crystal, symmetry, case, method, total net spin on copper atoms [electrons], total net spin on lithium atoms [electrons], total net spin on oxygen atoms [electrons], total net spin on zinc atoms [electrons]
wurtzite ZnO, P63mc, "Cu on Zn's site next to Li on Zn's site, charge 0, spin 1, about Cs symmetry", PBEsol on HSE06 geometries, 0.79, 0.00, 1.06, 0.14